DFT results

DFT-r2SCAN predicts that a cubic AlTa3(1 0 0) slab (Pm-3n) (remark: on (100), with the saddle 0.77 eV below the gas) has an activation barrier Ea for dissociative adsorption of H2O(g) calculated with the r2SCAN functional of 0.00 eV. DFT-HSE06 predicts that tetragonal CdSb4Sn2Zn (I-4) has a calculated band gap Eg of 0.4 eV. DFT-r2SCAN gives zinc in an interstitial position (Zn_i) in monoclinic C3Mg2 (C2/m) (remark: with the framework broken) a binding energy (BE) of one additional Zn atom of -4.93 eV. DFT-r2SCAN gives chalcopyrite CuGaSe2 (remark: no self-trapped carrier was found) a hole self-trapping energy of 0.00 eV.